## Y₃HgInCl₁₂ [Cm, No. 8]
r²SCAN+rVV10 results
enthalpy of formation: -2.19 eV atom⁻¹